Computed values

An Ar_i center in platinum in Fm-3m (kick-out geometry (lowest energy), Ar in the Pt site with the ejected Pt nearby, 13 Pt neighbours of Ar, host Pt moved off lattice positions) was studied in r2SCAN meta-GGA (remark: run without spin, though r2SCAN would give the crystal moments), where its energy quantum of the softest of the three localised argon vibrations with the host held fixed equals 28 meV, its second-lowest of the three local vibrational mode energies of Ar (host atoms fixed) equals 28 meV and its highest vibrational mode energy ħω of Ar (host atoms fixed) equals 30 meV.

The bound Ar–vacancy pair, with the vacancy on the Ta site, in tantalum mononitride in P-6m2 (Ar with 6 N and 8 Ta neighbors) was studied in r2SCAN meta-GGA, where its energy quantum of the softest of the three localised argon vibrations with the host held fixed equals 32 meV, its second-lowest of the three local vibrational mode energies of Ar (host atoms fixed) equals 32 meV and its highest vibrational mode energy ħω of Ar (host atoms fixed) equals 42 meV.

Argon diffusing interstitially in cobalt aluminide in Pm-3m (Ar surrounded by 3 Co and 2 Al at the rate-determining saddle point for three-dimensional diffusion) was studied in r2SCAN meta-GGA (remark: run without spin, though r2SCAN would give the crystal moments), where its lower local-mode energy ħω_⊥ of argon transverse to the path (frozen host) equals 46 meV and its higher vibrational energy ħω of Ar perpendicular to the migration path (host atoms fixed) equals 52 meV.